Computed values

- monoclinic AlGa3NPAs2 (space group Cm): r2SCAN average distance from Ga to the nearest atom 2.032 Å, average distance from Al to the nearest atom 1.916 Å
- Ga3BNP3 (space group Cm): r2SCAN average distance from Ga to the nearest atom 2.031 Å